Calculated properties

## AuNiY [P2_1/c]
DFT (r2SCAN) results
DOS near E_F (about ±0.4 eV): 0.633 states/eV per atom

## SnCoTi [P6_3/mmc]
DFT (r2SCAN) results
DOS near E_F (about ±0.2 eV): 0.790 states/eV per atom

## YLa2Mg [I-4m2], (100) facet, 12.3 Å film
DFT (PBEsol) results
surface energy σ: 0.88 J m⁻²

## beta-Sr2SiO4 [P2_1/c], Cd_{Si}, 1 in 4
AM05 results
total spin magnetic moment of the cell: 0.000 μB
maximum site-projected spin moment: 0.000 μB

## ZrKTe2, (11-20)-oriented film, about 8 Å thick (on the ordered crystal's own axes)
DFT (PBEsol) results
electron work function: 3.45 eV

## Ir2Mo [Pnma]
r²SCAN+SOC results
DOS near E_F (about ±0.4 eV): 0.522 states/eV per atom

## K3InBr4 [I4/mmm]
DFT (r2SCAN) results
atomic volume: 36.1 Å3/atom

## In3Ti4Hf2 [C2/m], (100) facet, 20.7 Å film
HSEsol results
DOS near E_F (about ±0.2 eV): 0.548 states/eV per atom

## AuPd4Sc [Cmmm], (100) facet, 8.0 Å film
DFT (r2SCAN) results
average nearest-neighbor distance: 2.740 Å
geometric slab thickness excluding atomic radii: 6.225 Å
minimum interatomic distance: 2.676 Å

## AgHg2AlS4 [I-42m], (100) surface, 11.5 Å film
hybrid DFT (HSE06) results
calculated band gap E_g: 2.25 eV

## Ti2ZrBa3O9 [Amm2], Zr_{i} (q = 0), 30-atom cell, from the pure elements
DFT (PBEsol) results
E_f: 5.54 eV

## CuAuMg4 [I422], Au_{Mg} (q = 0), 48-atom cell, from the pure elements
optB88-vdW results
remark: doubtful: it includes the strain energy of another functional's geometry
E_f: -0.32 eV

## wurtzite SiC
TPSSh results
calculated maximum gap around the Fermi energy: 2.874 eV
calculated energy of the lowest unoccupied state relative to the highest occupied state: 2.874 eV
experimental value: band gap 3.2 eV (2H)

## AlGa2In4As7 [Cm], v_{Ga} (q = 0) (site 1 of 2), 42-atom cell, from the pure elements
DFT (LDA) results
remark: doubtful: it includes the strain energy of another functional's geometry
E_f: 3.11 eV

## LaNiCuAl2 [P4/nmm], (100) surface, 10.6 Å film
rMS-RPBEl results
remark: doubtful: it includes the strain energy of another functional's geometry
surface energy σ: 1.29 J m⁻²

## Ga2AlCuNiIr [I4mm]
DFT (r2SCAN) results
calculated band gap E_g: 0.00 eV

## Ti4SiC2As [P-6m2], v_{Ti} (q = 0) (site 1 of 2), 32-atom cell, from the pure elements
DFT (PBEsol) results
E_f: 4.76 eV

## orthorhombic La2CoO4 [Cmce]
DFT (PBEsol) results
DOS near E_F (about ±0.4 eV): 0.333 states/eV per atom
near-E_F spin polarization: -59.31 %
maximum site-projected spin moment: 1.310 μB
experimental value: ordered moment 2.9 μB (for Co)

## Sn5MgTe6 [C2/m], (010) facet, 19.8 Å film
DFT (r2SCAN) results
surface energy σ: 0.30 J m⁻²

## CaCuAs [I41md], (110) surface, 7.2 Å film
r²SCAN+D3(BJ)-ATM+SOC results
electron affinity χ: 3.48 eV

## ordered Cd0.8Mg0.2Se0.1S0.1Te0.8 [P1]
PBEsol0 results
calculated band gap E_g: 2.13 eV

## VPt3Zn2, (110) film, about 8 Å thick ({110} on the underlying tetragonal axes), with Ni for the outermost Pt
DFT (r2SCAN) results
remark: doubtful
electron work function: 4.31 eV

## TaNbCo3Al3 [P4mm], Ru substituting for Co (next to 4 Al, 4 Co and 4 Ta), 1 in 12
DFT (r2SCAN) results
unit cell dimension a: 3.884 Å
c-axis length: 7.501 Å
average distance from the impurity site to the 12 nearest atoms: 2.737 Å
relative change in volume per atom: 0.477 %

## gamma-Ta2Ba4O9 [P6_3/m], Sn_{Ta}, 1 in 4
DFT (PBEsol) results
total spin magnetic moment of the cell: 0.999 μB
maximum site-projected spin moment: 0.177 μB